First-principles data

Task: estimate the PBEsol ΔSCF on HSE06 geometries result for a Si atom (bonded to 3 N at 1.67 to 1.70 Å and 1 Se at 2.72 Å; bonded to the added Se; 5.8 Å into the amorphous Si3N4 from the other interface) at an N dangling bond (backed by two Si) with Se in place of the N (charge +2; 5.3 Å into the amorphous Si3N4 from the interface) in a stack of SiO2/Si3N4 stack (remark: atoms' shifts narrowly missed their lab check; one small model of the interface; the frozen core made Si's shifts 12% too large in test molecules).
Answer: core-level Si 2p binding-energy shift (relative to the same atom without the defect) 1.25 eV, initial-state part of the Si 2p shift (relative to the same atom without the defect) 1.70 eV and final-state (screening) part of the Si 2p shift (relative to the same atom without the defect) -0.45 eV

Q: What does DD-r2SCAN give for O_As in zinc-blende GaAs (No. 216) (M_tot = 1 μ_B at q = 0, M_tot = 0 μ_B at q = -1) (remark: one charge is never the lowest (negative U); from an extrapolated curve; such values missed their lab check)?
A: The relaxation energy (charge 0, from the geometry of charge -1) is 0.95 eV.

Q: What does optB86b-vdW on r2SCAN geometries give for Ta diffusion via vacancies in IrO2 (No. 136) (replacing iridium, with an iridium-site vacancy as its partner) (remark: not checked against measurements; a lower path may be missing; activation energies built on it missed their lab check)?
A: The migration barrier (along [001]) is 5.26 eV, the upper bound on the migration barrier (in all three dimensions) is 5.34 eV and the top of the highest hop in which the guest moves (above the lowest guest-vacancy pair) is 3.36 eV.

Q: What does DD-PBE0 on HSE06 geometries give for Mn on Zr's site in monoclinic ZrO2 (P21/c) (charge +2, spin 1/2, about C1 symmetry, nucleus: Mn with 6 O at 1.84 to 2.00 Å, part of the defect and with the most spin) (remark: not checked against measurements; the ground state is unsure; may be spin-contaminated)?
A: The quadrupole coupling eQVzz/h of ⁵⁵Mn is 25.8 MHz.